Simulation summary

Ru (0001) deposited on ZnTiO<sub>3</sub> (10−14) (ilmenite type) / r2SCAN+rVV10 (remark: this method failed a lab check: a work of adhesion's change between two substrates) / work of interfacial separation per unit area 1.63 J/m^2 / adhesion work (no more than twice the surface energy of the metal) 1.63 J/m^2 / Young contact angle θ<sub>Y</sub> 120 °